Simulation summary

crystal & symmetry & system & method & remark & result \\
\hline
the gas-phase reaction OCHNCO → NHCO + CO & - & - & optB88-vdW//PBE0-D3(BJ) & the same calculation in ωB97M-V missed its lab check on main-group barriers & activation enthalpy at 298 K (one step) 208.5 kJ/mol \\
N-doped 3C-SiC (F-43m) with 3.7% of the C sites substituted (1.8×10²¹ cm⁻³) & - & periodic array of neutral dopants, at the undoped r2SCAN lattice, no spin-orbit coupling & LAK on r²SCAN geometries & not checked against measurements & dopant scattering potential for electrons (rms matrix element times cell volume, between states 0.96 Å⁻¹ apart and 0.89 eV from the band edge) 31 eV Å³ \\
4-layer stack of InSe in AbbA BaaB AccA CaaC stacking & - & sites lettered from the bottom, anions in capitals & optB86b-vdW & not checked against measurements & valence band maximum relative to the vacuum above -5.625 eV; conduction band minimum relative to the vacuum above -4.935 eV \\
elementary step CH3C* + * → CH2C* + H* on Rh(211) & - & - & rev-vdW-DF2 & not checked against measurements & reaction energy (each species adsorbed separately) -0.05 eV \\
α-quartz silicon dioxide & - & Mg-Sn pair (Mg_Si–Sn_Si), net spin 0 μB at charge 0 and 1 μB at charge -1 & hybrid DFT (HSE06) & it has rearranged away from the named sites; a lower electronic state was found; such values missed their lab check & relaxation energy (charge 0, from the geometry of charge -1) 3.24 eV; relaxation energy (charge -1, from the geometry of charge 0) 3.77 eV \\
[MoO2F4]²⁻(aq) & - & octahedral, singlet & B3LYP-D4/C-PCM with 12 explicit outer waters & - & mean bond length from Mo to F 2.024 Å; mean bond length from Mo to oxo 1.706 Å; number of hydrogen bonds donated to the outer waters 0.00; number of hydrogen bonds accepted from the outer waters 7 \\
inward diffusion of N at the ferromagnetic Co(0001) surface & - & 2.1 N atoms/nm², from its most stable site on the surface to that up to 2.15 Å deep & RPBE on rescaled rev-vdW-DF2 geometries & - & overall barrier (without zero-point energy) 1.52 eV \\
the gas-phase reaction Sn(NH2)2 → Sn(NH2) + NH2 & - & - & ωB97M(2)//PBE0-D3(BJ) & not checked against measurements & bond dissociation enthalpy at 298 K 322.0 kJ/mol \\
InGaZnO4 (amorphous, quench rate = 270 K/ps) & - & O atom (bonded to 3 In; 3.28 Å from the defect) at an O vacancy holding one H (charge +1; as H on metal; the missing O was bonded to 2 In and 1 Ga; nearest metals Ga at 1.9 Å, In at 2.1 Å, In at 2.5 Å, Ga at 3.5 Å and In at 3.5 Å) & DFT (r2SCAN) & not checked against measurements; a learned potential made the glass; without the cell's charged background, about 0.2 eV higher per unit of positive charge; with the core hole its sign may differ & initial-state O 1s binding-energy shift (relative to its element's mean in the defect-free film) -0.32 eV; initial-state O 1s binding-energy shift (relative to the same atom without the defect) 0.27 eV \\
dissociative ionization of gaseous IrCl(NH2) into Ir(NH2) + Cl⁺ + 2 e⁻ by electron impact & - & - & PBE0-D3(BJ)//ωB97X-D3(BJ) & not checked against measurements; a ground state's spin is unsure & thermochemical threshold energy at 0 K 16.89 eV \\
a free-standing (112) film of 16 cation layers cut from tetragonal (P42/nmc) HfO2 & - & indexed on a 3.6 × 3.6 × 5.2 Å cell, bare, held to its symmetry & r²SCAN+rVV10 & not checked against measurements; keeps its phase only while its symmetry is held & mean bond length in cation layer 1 (counted from the surface, mean of both faces) 2.077 Å; mean bond length in cation layer 2 (counted from the surface, mean of both faces) 2.125 Å; mean bond length in cation layer 3 (counted from the surface, mean of both faces) 2.119 Å; mean bond length in cation layer 4 (counted from the surface, mean of both faces) 2.150 Å; mean bond length in cation layer 5 (counted from the surface, mean of both faces) 2.147 Å; mean bond length in cation layer 6 (counted from the surface, mean of both faces) 2.135 Å \\
aqueous process yielding Si(CH3)(OSiH3)2(OS(O)2(OH)) + SiH3(OH) from Si(CH3)(OSiH3)3 + H2SO4 & - & undissociated molecules at 1 mol/L in pure water, no explicit solvent & ωB97M-V/C-PCM//B3LYP-D4 & checked against only a few measurements & Gibbs energy of reaction at 25 °C 15.3 kJ/mol \\
the reaction cyclo[CCH2CH2CHCHCH2CH2CH]* → cyclo[CCH2CH2CHCHCHCH2CH]* + H* on Al-terminated θ-CuAl2(001) & - & - & harmonic transition-state theory on optB88-vdW//rev-vdW-DF2 & the same calculation in rev-vdW-DF2 missed its lab check on barriers & log10 of the forward rate constant in s⁻¹ (200 °C) 2.0; log10 of the forward rate constant in s⁻¹ (300 °C) 3.8; log10 of the forward rate constant in s⁻¹ (400 °C) 5.2; log10 of the backward rate constant in s⁻¹ (300 °C, per site at unit coverages) 4.8 \\
bare ruthenium(0001) & - & (1,3-cyclohexadiene)(p-cymene)ruthenium adsorbed on a full inhibitor layer of aniline (bound by aniline → C6H6N* + ½ H2; 1.9 per nm²), less one molecule per cell,, 1.57 nm² cell, gas at 10 Pa & transition-state theory on optB88-vdW//r²SCAN+rVV10 & not checked against measurements; crowded by its periodic images; with estimated vibrations & log10 of the equilibrium fractional coverage by the intact molecule, ignoring reactions (250 °C) 0.0 \\
2H-molybdenum(IV) sulfide & - & O-W pair (O_S–W_Mo), 2H polytype, at the measured lattice, charge 0, Cs symmetry, local vibrational mode: the 2nd highest of 3 & hybrid DFT (HSE06) & may lie within the host's longitudinal optical band & harmonic wavenumber 504 cm-1 \\
beta-trisilicon tetranitride & P63/m & O-vacancy pair (O_N–V_N), charge -1, spin 1/2, on the N site with 3 Si at a mean 1.73 Å and the N site with 3 Si at a mean 1.74 Å, about Cs symmetry, nucleus: N with 3 Si at 1.72 to 1.90 Å, 1.9 Å from the atom with the most spin, mean of 2 alike & PBEsol on HSE06 geometries & - & isotropic ¹⁴N hyperfine coupling a 2.94 MHz; axial ¹⁴N hyperfine coupling b (A∥ = a + 2b) 1.80 MHz; quadrupole coupling eQVzz/h of ¹⁴N -2.12 MHz; net spin on the atom (in its Voronoi cell) 0.044 electrons \\
the gas-phase dissociative electron attachment e⁻ + AlH(OEt) → Al(OEt) + H⁻ & - & - & PBE0-D3(BJ)//ωB97X-D3(BJ) & not checked against measurements & thermochemical threshold energy at 0 K 0.89 eV \\
Si(001) with an overlayer of SiO2 (model 2) & - & Si atom (bonded to 1 H at 1.48 Å and 4 O at 1.69 to 1.81 Å; bonded to the added H; 2.6 Å into the amorphous SiO2 from the interface) at interstitial H (charge -1; 3.8 Å into the amorphous SiO2 from the interface) in a stack & HSE06 ΔSCF & atoms' shifts narrowly missed their lab check; one small model of the interface; the frozen core made Si's shifts 12% too large in test molecules & core-level Si 2p binding-energy shift (relative to the same atom without the defect) -2.13 eV \\
rutile SnO2 & P42/mnm & vacancy of O, in its lowest form at each charge & DD-r²SCAN & not checked against measurements & transition level above valence band (+2/+1) 2.99 eV; pressure coefficient of the transition level's height above the valence band (+2/+1) -2 meV/GPa; pressure coefficient of the transition level's depth below the conduction band (+2/+1) 56 meV/GPa \\
the gas-phase dissociative electron attachment e⁻ + SiCl3 → SiCl2⁻ + Cl & - & - & CCSD(T)//ωB97X-D3(BJ) & not checked against measurements & thermochemical threshold energy at 0 K 1.61 eV \\
clean Si(001)-(2×1) apart from the reaction site & - & reaction GeH2* → GeH* + H* (decomposition of an adsorbed fragment; the group's H moves to a surface Si atom that is two bonds from its site) bridging the two atoms of one dimer (Si and Si), 2.36 nm² cell & r²SCAN+rVV10 & the path was followed in a higher electronic state & zero-point correction to the reaction energy -0.01 eV \\
amorphous ternary oxide containing indium and zinc in a mole ratio of 1 to 3 & - & Zn atom (bonded to 5 O; 3.78 Å from the defect) at interstitial H (charge -1; as a hydroxyl; nearest metals Zn at 2.2 Å, Zn at 2.3 Å, Zn at 2.4 Å, Zn at 2.6 Å and In at 2.8 Å) & DFT (r2SCAN) & not checked against measurements; a learned potential made the glass; it may ionize in a larger cell; metals trap two of the electrons, and in HSE06 such forms are almost never as stable as charge +1; without the cell's charged background, about 0.2 eV higher per unit of positive charge; with the core hole its sign may differ & initial-state Zn 1s binding-energy shift (relative to its element's mean in the defect-free film) 0.25 eV; initial-state Zn 1s binding-energy shift (relative to the same atom without the defect) -0.05 eV \\
bare (101) surface of anatase TiO2 & - & reaction SiMe3(NMe2) → SiMe3* + NMe2* (dissociative adsorption), 1.16 nm² cell & r²SCAN+rVV10 & - & Si-O distance at the transition state (a bond that the reaction forms) 1.81 Å; N-Ti distance at the transition state (a bond that the reaction forms) 2.10 Å; Si-N distance at the transition state (a bond that the reaction breaks) 2.18 Å; lower bound on the transition state's imaginary frequency 91 cm-1 \\
cubic Cu-Be compound CuBe & Pm-3m & shear displacement by [001] across the (110) plane & PBEsol on r²SCAN geometries & not checked against measurements; the true top may lie between two points & unstable stacking fault energy (also relaxed sideways) 727 mJ/m² \\
gas-phase reaction Mo((CH3)3CN)2Cl2 → Mo((CH3)3CN)(NH)Cl2 + CH3C(CH2)CH3 & - & - & transition-state theory on CCSD(T)//PBE0-D3(BJ) with Lindemann falloff & the same calculation in ωB97M-V missed its lab check on main-group rates & log10 of the rate constant in s⁻¹ (300 °C, in 100 Pa of N2) -8.1 \\
an interstitial O2 molecule in amorphous In-Ga-Zn oxide (In:Ga:Zn = 4:2:3) & - & mean over sites beside voids & HISS & a learned potential made the glass; not checked against measurements, and a related check on crystals missed & transition level below conduction band (-1/-2) 0.64 eV; transition level below conduction band (0/-2) 0.97 eV; transition level below conduction band (0/-1) 1.31 eV \\
gas-phase ion-pair formation e⁻ + CH2=NH → CH2⁺ + NH⁻ + e⁻ & - & parent molecule: methanimine & ωB97M-V//ωB97X-D3(BJ) & not checked against measurements & thermochemical threshold energy at 0 K 16.71 eV \\
lone Zr atom on a substrate-free pristine 1H-WS2 single layer & - & - & HSE06+rVV10 on r²SCAN+rVV10 geometries & not checked against measurements; assumes that the spin changes freely & barrier to pass through the sheet from where it lands 3.14 eV \\
the Σ77 (8-23)[11-2] symmetric tilt grain boundary in CsCl-type RhAl & - & - & RPBE & not checked against measurements & grain boundary energy 1.430 J/m² \\
one Ne atom on free-standing pristine monolayer 1H-MoS2 & - & - & RPBE-D3(0) on r²SCAN+rVV10 geometries & r2SCAN+rVV10 missed its lab check on the few such cases measured & adsorption energy (in its physisorption well, negative if bound) -0.038 eV; energy relative to the free gas (in its well within the opening) 8.57 eV \\
cubic Pt-Al compound PtAl & P213 & unsupported 0.24-nm-thick nanosheet with (100) faces, made, 2 atomic layers, both faces Al/Pt-terminated and cut 0.92 Å above the next Al/Pt layer, 300 K, current along the less conductive in-plane <100> axis & DFT (r2SCAN) & not checked against measurements & ballistic conductance per width (Fermi level shifted by -0.2 eV) 4.04 G₀/nm; ballistic conductance per width (Fermi level shifted by -0.1 eV) 4.14 G₀/nm; ballistic conductance per width (Fermi level shifted by +0.1 eV) 3.46 G₀/nm; ballistic conductance per width (Fermi level shifted by +0.2 eV) 3.34 G₀/nm \\
the gas-phase dissociative ionization e⁻ + SiCl2(NH2) → SiCl(NH2) + Cl⁺ + 2 e⁻ & - & - & B2GP-PLYP-D3(BJ)//ωB97X-D3(BJ) & not checked against measurements & thermochemical threshold energy at 0 K 15.58 eV \\